DFT results

formula & space group & theory & remark & difference in energy of adsorption (H minus N) at the GGA-RPBE level [eV] \\
\hline
tetragonal P2PrRh2 & P4/nmm, tetragonal & RPBE & −0.75 eV on another face & -0.199 \\